Simulation summary

Compound  System  Functional  Remark  Common logarithm of the net per-site reaction rate in s⁻¹ at 150 °C, competition from other reactions ignored  Common logarithm of the net per-site reaction rate in s⁻¹ at 250 °C, competition from other reactions ignored  Common logarithm of the net per-site reaction rate in s⁻¹ at 350 °C, competition from other reactions ignored  Common logarithm of the net per-site reaction rate in s⁻¹ at 450 °C, competition from other reactions ignored
dehydrated a-SiO2 (1.4 free OH nm⁻², strained and exposed Si)  reaction O-H* + SiMe3(NMe2) → O-SiMe3* + HNMe2 (SiMe3(NMe2) = (dimethylamino)trimethylsilane), A = 1.45 nm², P = 10 Pa  transition-state theory on r²SCAN+rVV10  this method missed its lab check on sticking probabilities; one patch of a glass that a learned potential made; the slab has a lower form; with estimated vibrations  -2.5  0.8  1.2  1.0